Calculated properties

| compound | space group | case | method | ionisation energy [eV] |
|---|---|---|---|---|
| (100)-oriented Al1 As2 In2 Sb1 surface | No. 119 | 4.3 Å film | HISS+SOC | 5.4 |
| (11$\bar{2}$0)-oriented Hg1 Mg2 S4 Zn1 surface | No. 156 | 6.0 Å film | r²SCAN | 6.2 |
| (110)-oriented Hg2 Se1 Te1 surface | No. 122 | 4.5 Å film | LDA | 5.4 |
| CdGe2O5 | P-1 | (010) surface, 9.9 Å film | r²SCAN+D3(BJ)-ATM | 6.9 |